Simulation summary

Calculations on NaLiNb<sub>2</sub>O<sub>6</sub> [R3] (under uniaxial strain of -2% in the [0001] direction) with GGA-PBEsol yield a length of lattice vector a of 5.363 Å, a c of 13.52 Å, a mass per unit volume of 4.610 g/cc, an average distance from each atom to its closest neighbor of 1.961 Å, a shortest O–neighbor distance in the first coordination shell of 1.886 Å and a maximum first-shell O–neighbour separation r<sub>max</sub> of 2.290 Å.
Calculations on Co<sub>2</sub>Cu<sub>3</sub> [R-3m] ((0001) biaxial strain, ε = +1%) with GGA-PBE yield a length of lattice vector a of 2.536 Å, a c of 31.52 Å, a mass per unit volume of 8.755 g/cc, an average distance from each atom to its closest neighbor of 2.536 Å, a shortest Cu–neighbor distance in the first coordination shell of 2.536 Å and a maximum first-shell Cu–neighbour separation r<sub>max</sub> of 2.580 Å.